First-principles data

RbTa8C4Se8 (0001) (space group P3m1, No. 156) / the study of adsorption in BEEF-vdW (on RPBE's structures) / Bayesian error estimate σ for the adsorption energy of oxygen (BEEF-vdW): 0.10 eV
Sr4HfV3O12 (space group Im-3m, No. 229) / r2SCAN+U / D_calc: 6.03 g/cm^3 / decomposition energy ΔEd (compound minus competing phases): 26 meV/atom
Chevrel-phase MgMo3Se4 (010) (space group P-1, No. 2) / r2SCAN / specific surface energy: 0.5 J m⁻²
GaIr2O6 (101) (space group P4_2/mnm, No. 136) / r2SCAN / vacuum work function: 6.1 eV
Sc3Au3Sb4 (space group I-43d, No. 220) / r2SCAN / magnetic moment: 0.0 μ_B/atom
Be2SnGeAs4 (space group P222_1, No. 17) / r2SCAN+rVV10 / calculated band-gap energy: 0.8 eV
Ni5Ir10Au3 (space group P-3m1, No. 164) / r2SCAN / calculated band-gap energy: 0.0 eV
Li2Mg3W5N10 (space group R3m, No. 160) / r2SCAN / compression modulus: 226 GPa
La3Si6N11 (space group P4bm, No. 100) / HSE06 / calculated smallest direct gap: 4.28 eV / calculated electronic band gap Eg with SOC included: 4.28 eV
BiSe (0001) (space group P-3m1, No. 164) / r2SCAN+D4 / vacuum work function: 4.9 eV
IrOsSbTeS2 (space group P2_1, No. 4), no spin / r2SCAN+rVV10 / atomisation energy per atom: 5.01 eV/atom
Cs3BaSrBiO6 (space group C2, No. 5) / G0W0@r2SCAN / calculated Eg^G₀W₀: 3.42 eV
PdInGa (space group F-43m) / r2SCAN / D_calc: 8.20 g/cm^3 / decomposition energy ΔEd (compound minus competing phases): 59 meV/atom / atomisation energy per atom: 3.53 eV/atom / density of states at the Fermi level: 0.37 per eV per atom
Zr3AuGa (space group Pmc21) / r2SCAN / largest atom-resolved magnetic moment: 0.50 μ_B / saturation magnetization: 0.00 T / abs(P(EF)): 0.00 % / min(E_non-FM) − EFM: -11 meV per magnetic atom
Be2Ga5P5Se2 (space group R3m, No. 160) / derived from a search for surface states (r2SCAN) (remark: may differ on a face or cut of like energy) / fraction of the bulk semilocal band gap retained at the surface: 73 %
InO(OH) (space group Pmn2_1, No. 31), (010) face / r2SCAN+rVV10 (remark: about 1.2 eV more on a face of like energy) / VBM depth below vacuum (semi-local functional): 5.56 eV / semilocal EA: 2.89 eV